Computed values

Mg-Mn-Rh-Pt compound MgMnRhPt, slab model of the (110) surface, ca. 9 Å thick by HISS -> work function 4.21 eV
NiSeS (space group P213), (001) surface, 8.5 Å film by HISS -> ionization energy 5.72 eV
hafnium niobium nitride (Hf3NbN4) (space group R-3m), (11-20) facet, film thickness 7.9 Å by DFT (r2SCAN) -> work function 3.64 eV
SrMgGe3 (space group Cmcm) by DFT (r2SCAN) -> calculated band gap 0.00 eV
barium magnesium fluoride (Ba2MgF6) (space group P-3m1), neutral interstitial oxygen (O_i), 27-atom host supercell, chemical potentials taken from the elemental phases by DFT (PBEsol) -> formation energy 3.20 eV
Pd-Ag compound Pd2Ag5 (space group C2/m), lead atom occupying a silver lattice site (Pb_Ag) (site 1 of 3), 1 of 20 replaced by DFT (PBEsol) -> substitution energy 0.00 eV
Ni9Si2Sb (space group P4/mmm), neutral antimony on the silicon site (Sb_Si), 48-atom host supercell, chemical potentials taken from the elemental phases by PET-OMat-S (machine-learned potential) -> formation energy 1.45 eV
Y-Rh compound Y4Rh (space group I-42d), cobalt atom occupying a rhodium lattice site (Co_Rh), 1 of 6 replaced by MACE-MPA-0 (machine-learned potential) (remark: doubtful) -> substitution energy 1.29 eV
Hf3VS4Se4 (space group Pm), sheet, 2 layers by DFT (r2SCAN) -> work function 5.99 eV
Ba2AgZn4Ge3 (space group P-4m2), neutral Ag vacancy, 40-atom cell by rev-vdW-DF2 -> density of states within about 0.4 eV of the Fermi level 0.318 states/eV per atom
Ir-Cu-Zn compound Ir2CuZn5 (space group I4/mmm), neutral iridium on the copper site (Ir_Cu), 32-atom host supercell, chemical potentials taken from the elemental phases by DFT (PBEsol) (remark: doubtful) -> formation energy 0.16 eV
tantalum zinc nitride (Ta3Zn2N) (space group P4_132) by DFT (r2SCAN) -> lattice constant a 6.951 Å, density 13.60 g/cm³, mean distance to the nearest neighbour 2.301 Å, shortest distance between two atoms 2.169 Å
Ni2SeTe2 (001) (space group P-1), film thickness 9.9 Å by hybrid DFT (HSE06) -> density of states within about 0.2 eV of the Fermi level 0.367 states/eV per atom
ordered Ta0.5Nb2.5W (100) (space group I4/mmm), film thickness 9.1 Å by HISS -> calculated band gap 0.00 eV
titanium tantalum aluminum carbide (Ti6TaAlC4) (space group P-6m2), neutral titanium vacancy defect (Vac_Ti) (site 3 of 3), 48-atom host supercell, chemical potentials taken from the elemental phases by PET-OMAD-S (machine-learned potential) -> formation energy 7.67 eV
Ag2CrGaF8 (space group Cmmm), (010) surface, 3.8 Å film by DFT-LDA -> largest spin moment on one atom 2.980 μB